First-principles data

- amorphous InGaZnO4 with a low mass density of 4.75 g cm⁻³, O atom (of a hydroxyl; neighbours Ga at 1.97 Å (which has 4 O), In at 2.14 Å (5 O), Zn at 2.47 Å (4 O); H at 0.981 Å; 0.98 Å from the defect) at interstitial H (charge +1; as a hydroxyl; nearest metals Ga at 2.4 Å, In at 2.7 Å, Zn at 2.9 Å, In at 2.9 Å and Zn at 3.2 Å), 1 eV line broadening, absolute energy scale set by the measured peak of ZnO: r2SCAN with half a core hole (remark: such values missed their lab check; a learned potential made the glass) leading-edge position of the O K-edge XAS at σ_abs = 0.25 Mb 534.04 eV, center of mass of the O K-edge XAS spectrum between 528 and 548 eV 539.95 eV, photon energy hν of the single maximum in the O K-edge photoabsorption cross-section 538.4 eV
- amorphous indium zinc oxide with an atomic In:Zn ratio of 5:1, O atom (neighbours Zn at 2.05 Å (which has 5 O), In at 2.14 Å (5 O), In at 2.17 Å (6 O), In at 2.17 Å (5 O); 3.39 Å from the defect) at an O vacancy (charge +2; the missing O was bonded to 3 In and 1 Zn; nearest metals Zn at 1.3 Å, In at 2.3 Å, In at 2.4 Å, In at 2.9 Å and Zn at 3.2 Å), 1 eV line broadening, absolute energy scale set by the measured peak of ZnO: LAK with a full core hole on r2SCAN geometries (remark: such values missed their lab check; a learned potential made the glass; includes a lasting rearrangement of the glass) leading-edge position of the O K-edge XAS at σ_abs = 0.25 Mb 531.52 eV, center of mass of the O K-edge XAS spectrum between 528 and 548 eV 538.21 eV, photon energy of the 1st of 3 absorption maxima at the oxygen K edge 533.3 eV, energy of the 2nd of 3 maxima in the oxygen K-edge X-ray absorption spectrum 535.5 eV, O K-edge XANES peak position (peak 3 of 3) 540.3 eV
- amorphous mixed oxide of indium, gallium and zinc in the atomic proportions 2:3:1, O atom (neighbours Ga at 1.81 Å (which has 4 O), Ga at 1.97 Å (6 O), In at 2.16 Å (6 O)), no defects, quench #4, broadening = 1 eV, energy calibrated to expt. ZnO peak: r2SCAN with half a core hole (remark: such values missed their lab check; a learned potential made the glass) leading-edge position of the O K-edge XAS at σ_abs = 0.25 Mb 532.15 eV, center of mass of the O K-edge XAS spectrum between 528 and 548 eV 539.04 eV, photon energy of the 1st of 2 absorption maxima at the oxygen K edge 535.0 eV, energy of the 2nd of 2 maxima in the oxygen K-edge X-ray absorption spectrum 538.7 eV
- amorphous mixed oxide of indium, gallium and zinc in the atomic proportions 2:1:3, O atom (of those within 4 Å) whose 1s level changes most at an O vacancy (charge +2): r2SCAN with a full core hole (remark: such values missed their lab check; a learned potential made the glass; some sites include a lasting rearrangement of the glass) photon energy at which the O K-edge absorption cross-section rises to 0.25 Mb (mean of 30 sites, 1 eV broadening, calibrated on the experimental ZnO peak) 531.68 eV, minimum O K-edge absorption onset over 30 sites (cross-section threshold 0.25 Mb, 1 eV broadening, calibrated to the measured ZnO peak) 530.97 eV, max E_onset of the O K edge (30 sites, σ_abs = 0.25 Mb, broadening 1 eV, aligned to exp. ZnO peak) 532.76 eV, 1σ spread in the O K-edge onset energy across 30 sites 0.43 eV, O K-edge XANES onset at 0.25 Mb (mean of the 3 sites with 3 In and 1 Zn nearest neighbours, broadened by 1 eV, energy scale aligned to the measured ZnO peak) 531.56 eV, O K-edge XAS onset energy averaged over the 5 sites coordinated by 1 In, 1 Ga and 2 Zn (at a cross section of 0.25 Mb, broadened by 1 eV, aligned to the experimental ZnO peak) 531.79 eV
- amorphous mixed oxide of indium, gallium and zinc in the atomic proportions 1:4:1, O atom (neighbours Ga at 1.83 Å (which has 5 O), Ga at 1.86 Å (4 O), Zn at 2.06 Å (5 O)), no defects, quench #1, broadening = 1 eV, energy calibrated to expt. ZnO peak: LAK with a full core hole on r2SCAN geometries (remark: such values missed their lab check; a learned potential made the glass) leading-edge position of the O K-edge XAS at σ_abs = 0.25 Mb 532.41 eV, center of mass of the O K-edge XAS spectrum between 528 and 548 eV 538.69 eV, photon energy of the 1st of 2 absorption maxima at the oxygen K edge 534.4 eV, energy of the 2nd of 2 maxima in the oxygen K-edge X-ray absorption spectrum 539.9 eV
- amorphous mixed oxide of indium, gallium and zinc in the atomic proportions 1:3:6, O atom (neighbours Ga at 1.93 Å (which has 4 O), Zn at 1.97 Å (4 O), Zn at 1.99 Å (3 O), In at 2.16 Å (5 O); 2.54 Å from the defect) at an O vacancy (charge +2; the missing O was bonded to 1 Ga and 3 Zn; nearest metals Zn at 2.0 Å, Zn at 2.5 Å, Zn at 2.8 Å, Zn at 2.8 Å and Ga at 3.0 Å), 1 eV line broadening, absolute energy scale set by the measured peak of ZnO: r2SCAN with half a core hole (remark: such values missed their lab check; a learned potential made the glass; includes a lasting rearrangement of the glass) leading-edge position of the O K-edge XAS at σ_abs = 0.25 Mb 532.63 eV, center of mass of the O K-edge XAS spectrum between 528 and 548 eV 538.87 eV, photon energy of the 1st of 2 absorption maxima at the oxygen K edge 535.2 eV, energy of the 2nd of 2 maxima in the oxygen K-edge X-ray absorption spectrum 544.2 eV
- amorphous indium zinc oxide with an atomic In:Zn ratio of 2:1, hydroxyl's O at interstitial H (charge +1): LAK with a full core hole on r2SCAN geometries (remark: such values missed their lab check; a learned potential made the glass; some sites aren't minima in HSE06; some sites include a lasting rearrangement of the glass) 10-site average of the K-shell photoabsorption threshold Eth of O in 3-fold In coordination (0.25 Mb crossing, 1 eV smearing, calibrated to the experimental ZnO peak position) 533.44 eV, O K-edge XANES onset at 0.25 Mb (mean of the 3 sites with 1 In and 1 Zn nearest neighbours, broadened by 1 eV, energy scale aligned to the measured ZnO peak) 532.89 eV, O K-edge XANES onset at 0.25 Mb (mean of the 4 sites with 1 In and 2 Zn nearest neighbours, broadened by 1 eV, energy scale aligned to the measured ZnO peak) 533.43 eV, centre of gravity of the oxygen K-edge absorption spectrum over 528–548 eV, with 1 eV broadening and calibration to the measured peak of ZnO, averaged across 32 sites 539.26 eV, centre of gravity of the oxygen K-edge X-ray absorption from 528 to 548 eV, with 1 eV broadening and the energy scale set by the measured ZnO peak, smallest of 32 site values 538.78 eV, O K-edge absorption centroid (528–548 eV, 1 eV broadening, calibrated to the measured ZnO peak, maximum over 32 sites) 539.69 eV
- amorphous gallium zinc oxide with an atomic Ga:Zn ratio of 1:1, O atom (neighbours Ga at 1.81 Å (which has 4 O), Ga at 1.85 Å (4 O), Zn at 1.98 Å (5 O)), no defects, quench #1, broadening = 1 eV, energy calibrated to expt. ZnO peak: r2SCAN with a full core hole (remark: such values missed their lab check; a learned potential made the glass) leading-edge position of the O K-edge XAS at σ_abs = 0.25 Mb 532.47 eV, center of mass of the O K-edge XAS spectrum between 528 and 548 eV 538.70 eV, photon energy of the 1st of 2 absorption maxima at the oxygen K edge 536.8 eV, energy of the 2nd of 2 maxima in the oxygen K-edge X-ray absorption spectrum 540.5 eV
- amorphous indium gallium oxide with an atomic In:Ga ratio of 1:5, O atom (neighbours Ga at 1.81 Å (which has 4 O), Ga at 1.84 Å (4 O), Ga at 2.06 Å (6 O)), no defects, quench #3, broadening = 1 eV, energy calibrated to expt. ZnO peak: LAK with a full core hole on r2SCAN geometries (remark: such values missed their lab check; a learned potential made the glass) leading-edge position of the O K-edge XAS at σ_abs = 0.25 Mb 532.64 eV, center of mass of the O K-edge XAS spectrum between 528 and 548 eV 538.87 eV, photon energy of the 1st of 2 absorption maxima at the oxygen K edge 535.7 eV, energy of the 2nd of 2 maxima in the oxygen K-edge X-ray absorption spectrum 539.2 eV
- amorphous gallium zinc oxide with an atomic Ga:Zn ratio of 1:2, O atom (neighbours Ga at 1.87 Å (which has 4 O), Zn at 1.94 Å (4 O), Zn at 2.02 Å (4 O), Zn at 2.06 Å (4 O)), no defects, quench #6, broadening = 1 eV, energy calibrated to expt. ZnO peak: r2SCAN with a full core hole (remark: such values missed their lab check; a learned potential made the glass) leading-edge position of the O K-edge XAS at σ_abs = 0.25 Mb 532.84 eV, center of mass of the O K-edge XAS spectrum between 528 and 548 eV 538.58 eV, photon energy of the 1st of 2 absorption maxima at the oxygen K edge 535.1 eV, energy of the 2nd of 2 maxima in the oxygen K-edge X-ray absorption spectrum 538.1 eV
- amorphous gallium zinc oxide with an atomic Ga:Zn ratio of 2:1, O atom (neighbours Ga at 1.85 Å (which has 4 O), Ga at 1.87 Å (4 O), Ga at 1.92 Å (4 O); 3.99 Å from the defect) at an O vacancy (charge +2; the missing O was bonded to 2 Ga and 1 Zn; nearest metals Ga at 2.1 Å, Zn at 2.1 Å, Ga at 2.5 Å, Zn at 2.8 Å and Ga at 3.1 Å), 1 eV line broadening, absolute energy scale set by the measured peak of ZnO: r2SCAN with half a core hole (remark: such values missed their lab check; a learned potential made the glass; includes a lasting rearrangement of the glass) leading-edge position of the O K-edge XAS at σ_abs = 0.25 Mb 532.93 eV, center of mass of the O K-edge XAS spectrum between 528 and 548 eV 539.46 eV, photon energy of the 1st of 2 absorption maxima at the oxygen K edge 536.4 eV, energy of the 2nd of 2 maxima in the oxygen K-edge X-ray absorption spectrum 543.3 eV
- amorphous indium gallium oxide with an atomic In:Ga ratio of 2:1, O atom (of a hydroxyl; neighbours In at 2.26 Å (which has 6 O), In at 2.32 Å (6 O); H at 0.973 Å; 0.97 Å from the defect) at interstitial H (charge +1; as a hydroxyl; nearest metals In at 2.5 Å, Ga at 2.6 Å, In at 2.6 Å, Ga at 2.8 Å and In at 2.8 Å), 1 eV line broadening, absolute energy scale set by the measured peak of ZnO: LAK with a full core hole on r2SCAN geometries (remark: such values missed their lab check; a learned potential made the glass) leading-edge position of the O K-edge XAS at σ_abs = 0.25 Mb 533.12 eV, center of mass of the O K-edge XAS spectrum between 528 and 548 eV 538.83 eV, photon energy of the 1st of 2 absorption maxima at the oxygen K edge 535.9 eV, energy of the 2nd of 2 maxima in the oxygen K-edge X-ray absorption spectrum 539.6 eV
- amorphous gallium zinc oxide with an atomic Ga:Zn ratio of 1:5, O atom (neighbours Ga at 1.87 Å (which has 4 O), Zn at 1.91 Å (3 O), Zn at 2.07 Å (4 O), Zn at 2.10 Å (4 O); 2.84 Å from the defect) at an O vacancy (charge +2; the missing O was bonded to 4 Zn; nearest metals Zn at 1.9 Å, Zn at 2.4 Å, Zn at 2.7 Å, Zn at 2.8 Å and Ga at 3.1 Å), 1 eV line broadening, absolute energy scale set by the measured peak of ZnO: r2SCAN with a full core hole (remark: such values missed their lab check; a learned potential made the glass; includes a lasting rearrangement of the glass) leading-edge position of the O K-edge XAS at σ_abs = 0.25 Mb 532.03 eV, center of mass of the O K-edge XAS spectrum between 528 and 548 eV 538.66 eV, photon energy of the 1st of 2 absorption maxima at the oxygen K edge 535.3 eV, energy of the 2nd of 2 maxima in the oxygen K-edge X-ray absorption spectrum 537.2 eV
- amorphous mixed oxide of indium, gallium and zinc in the atomic proportions 5:1:6, O atom (neighbours Ga at 1.89 Å (which has 4 O), Zn at 1.96 Å (4 O), In at 2.24 Å (5 O), Zn at 2.27 Å (5 O)), no defects, quench #6, broadening = 1 eV, energy calibrated to expt. ZnO peak: LAK with a full core hole on r2SCAN geometries (remark: such values missed their lab check; a learned potential made the glass) leading-edge position of the O K-edge XAS at σ_abs = 0.25 Mb 532.26 eV, center of mass of the O K-edge XAS spectrum between 528 and 548 eV 538.29 eV, photon energy hν of the single maximum in the O K-edge photoabsorption cross-section 534.9 eV
- amorphous mixed oxide of indium, gallium and zinc in the atomic proportions 2:1:1, O atom (neighbours Ga at 1.86 Å (which has 4 O), Ga at 1.95 Å (5 O), Ga at 1.97 Å (4 O)), no defects, quench #7, broadening = 1 eV, energy calibrated to expt. ZnO peak: r2SCAN with a full core hole (remark: such values missed their lab check; a learned potential made the glass) leading-edge position of the O K-edge XAS at σ_abs = 0.25 Mb 532.62 eV, center of mass of the O K-edge XAS spectrum between 528 and 548 eV 538.68 eV, photon energy hν of the single maximum in the O K-edge photoabsorption cross-section 534.7 eV
- amorphous mixed oxide of indium, gallium and zinc in the atomic proportions 3:1:1, O atom (neighbours In at 2.10 Å (which has 5 O), In at 2.12 Å (5 O), In at 2.16 Å (6 O)), no defects, quench #8, broadening = 1 eV, energy calibrated to expt. ZnO peak: LAK with a full core hole on r2SCAN geometries (remark: such values missed their lab check; a learned potential made the glass) leading-edge position of the O K-edge XAS at σ_abs = 0.25 Mb 530.75 eV, center of mass of the O K-edge XAS spectrum between 528 and 548 eV 538.29 eV, photon energy of the 1st of 5 absorption maxima at the oxygen K edge 532.6 eV, energy of the 2nd of 5 maxima in the oxygen K-edge X-ray absorption spectrum 536.3 eV, O K-edge XANES peak position (peak 3 of 5) 538.5 eV, photon energy of the 4th of 5 absorption maxima at the oxygen K edge 539.9 eV